* a-SiO₂ (4.1 OH/nm²), surface O atom (bonded to Si, and to C of the adsorbate; accepting an H bond from O; 0.4 Å below the adsorbate-free surface's top heavy atom) beside reacted CH2 (turned into CH3 (with H from the slab, on O)), θ = 0.69 nm⁻²: HSE06 ΔSCF on r²SCAN+rVV10 geometries (remark: its lab check passed, but had no case like this; one small patch, and a learned potential made the glass; the surface is metastable, as it has a lower form; other products may be lower) binding energy E_b of the oxygen 1s level with respect to the vacuum level of the surface without adsorbates (calibrated to one measured line) 538.64 eV, O 1s binding energy shift relative to the substrate peak 0.47 eV